Simulation summary

We ran r2SCAN on the (010) orthorhombic BiAsS3 surface (space group Pnma, #62) (3.8 Å film) (remark: doubtful: it includes the strain energy of another functional's geometry) and found that its surface energy is 0.07 J/m2.

When the (110) rhombohedral Zn3Ni2Pd2 surface (space group R-3m, #166) (10.5 Å film) is calculated with PBEsol, the surface energy is 1.71 J/m2.

When the (10-11) hexagonal Ni2Mo surface (space group P6/mmm, #191) (10.2 Å film) is calculated with BLYP (remark: doubtful: it includes the strain energy of another functional's geometry), the surface energy is 1.78 J/m2.

We ran LDA on the (001) tetragonal Pt2Rh surface (space group I41/amd, #141) (11.6 Å film) (remark: doubtful: it includes the strain energy of another functional's geometry) and found that its surface energy is 2.84 J/m2.